Calculated properties

- Pt (space group Fm-3m), B step (close-packed, with a triangular microfacet) on the (111) surface, unreconstructed, one layer high, from the vicinal (221) surface with terraces 8.0 Å wide: LDA on rescaled PBEsol geometries (remark: the same calculation in r2SCAN+rVV10 missed its lab check) step formation energy per period 381 meV, step formation energy per length 138.2 meV/Å